Computed values

When Ti4GeN2 [Cmcm] is calculated with TASK, the DOS near EF (about ±0.4 eV) is 0.446 states/eV per atom.